First-principles data

Formula	System	Theory	Remark	VBM depth below vacuum [eV]
P2Se3	sheet, -1% uniaxial strain in its plane, at right angles to a shortest lattice vector	DFT-PBE	-	5.4
HfSSe	sheet, -1.6% uniaxial strain along a shortest lattice vector	DFT-PBE	-	5.5
WMoSe4	sheet, on the lattice of WMoS4	DFT-PBE	-	5.0
Zr3S2Se4	sheet	DFT-PBEsol	doubtful	5.8